[LDA] Y₂AgF₈ (space group No. 12): density of states within about 0.4 eV of the Fermi level = 0.226 states/eV per atom
[PBEsol+D3(BJ)] Cu2ZnGeSe3Te (space group Cm): density of states within about 0.4 eV of the Fermi level = 0.167 states/eV per atom